Calculated properties

| Formula | Symmetry | Method | Largest local spin magnetic moment μ_spin [Bohr magnetons] |
|---|---|---|---|
| CaV2B2O7 | R-3c | PBE+U | 1.870 |